Calculations on MgPtGe (space group F4̄3m) with PBE yield a heat of formation of -0.58 eV/atom.
Calculations on perovskite barium metastannate with HSE06 yield a calculated bandgap energy of 2.64 eV. Experiment gives it a band gap of 3.1 eV (perovskite).